optB86b-vdW gives TiMoP (Pmn21) (+1.2% biaxial strain in the (001) plane) a density of states within about 0.4 eV of the Fermi level of 0.588 states/eV per atom.
DFT-LDA predicts that BaSrHf₂O₆ (barium strontium hafnium oxide) (P4/mmm, No. 123) has a theoretical band gap of 3.6 eV.
PET-OMat-S (machine-learned potential) predicts that Ta3NbO10 (Pm) has a volume of 14 Å³ per atom.
GGA-PBEsol predicts that a sheet of Ga₂In₄Se₅S (-0.75% biaxial strain in its plane) has a mean electron effective mass of 0.19 electron masses.
r2SCAN+D3(BJ) predicts that monoclinic InSe (C2/m, No. 12) has a lattice constant a of 11.72 Å, a lattice constant b of 4.103 Å, a lattice constant c of 4.761 Å, a density of 5.991 g/cm³, a mean distance to the nearest neighbour of 2.677 Å and a β of the conventional cell of 110.3 °. Experimentally, InSe (phase not stated) has a density of 5.55 g/cm³.
GGA-PBE predicts that tetragonal HfO₂ has a static dielectric constant of 135. As measured, HfO2 (phase not stated) has a static permittivity of 25 (gate dielectric).
GGA-PBEsol gives intermetallic YScAuGa (P-43m, No. 215) (at 3 GPa) a lattice constant a of 6.825 Å, a density of 8.368 g/cm³, a mean distance to the nearest neighbour of 2.918 Å, a shortest distance from Y to its first shell of neighbours of 2.906 Å, a longest distance from Y to its first shell of neighbours of 3.005 Å and a change in volume of -3.037 %.
r²SCAN gives SnCdP₂ chalcopyrite (remark: doubtful: it includes the strain energy of another functional's geometry) a formation energy of -0.2 eV per atom. When it is measured, the formation enthalpy is -89.8 kJ/mol.
PW91 gives SiO₂ (Pna2₁, No. 33) (-3% uniaxial strain along [001]) (remark: doubtful) a hole mass (harmonic mean over directions) of 2.117 m_e.
GGA-PBEsol gives Sr₂TiNbO₆ (strontium titanium niobium oxide) (I4/m, No. 87) (+3% biaxial strain in the (001) plane) a density of states within about 0.2 eV of the Fermi level of 0.218 states/eV per atom, an energy relative to the unstrained cell of 21.51 meV/atom and a mean in-plane stress, positive in tension of 9.328 GPa.
r²SCAN gives intermetallic ThNi₄Al₈ (I4/mmm, No. 139) a density of states within about 0.4 eV of the Fermi level of 0.362 states/eV per atom, a shear modulus (Hill average) of 91.12 GPa, a Young's modulus (Hill average) of 223.7 GPa, an elastic constant C11 of 295.4 GPa, an elastic constant C12 of 64.46 GPa and an elastic constant C13 of 63.07 GPa.
GGA-PBEsol gives a sheet of ZnLu₂S₄ (zinc lutetium sulfide) (remark: doubtful: the smearing may have much effect on the result) an electron affinity of 6.0 eV.
PBE+D3(BJ) predicts that W₃MoSe₈ (tungsten molybdenum selenide) (Pmm2, No. 25) (+1% biaxial strain in the (010) plane) has an energy relative to the unstrained cell of 2.584 meV/atom and a mean in-plane stress, positive in tension of 2.224 GPa.
rVV10 predicts that Mn₂SbPSe₆ (R3, No. 146) (-2.4% biaxial strain in the (0001) plane) has a lattice constant a of 6.402 Å, a lattice constant c of 20.29 Å, a density of 5.093 g/cm³, a mean distance to the nearest neighbour of 2.473 Å, a shortest distance from Se to its first shell of neighbours of 2.331 Å and a longest distance from Se to its first shell of neighbours of 2.721 Å.
PBE+D3(BJ) predicts that InAlSe2Te (Cm) (+1.5% uniaxial strain along [100]) has a lattice constant a of 6.929 Å, a lattice constant b of 3.861 Å, a lattice constant c of 9.594 Å, a density of 5.530 g/cm³, a mean distance to the nearest neighbour of 2.623 Å and a shortest distance from Te to its first shell of neighbours of 2.809 Å.
PBE+U gives MnV₇O₁₂F₄ (Amm2, No. 38) a largest spin moment on one atom of 4.540 μB.